When BiMg24Al15N32 (P1) (no spin) is calculated with r2SCANh, the calculated density is 3.41 g/cm^3.
We ran r2SCAN on PbAu3O6 (R-3) (remark: without spin-orbit coupling) and found that its calculated bandgap is 0.0 eV.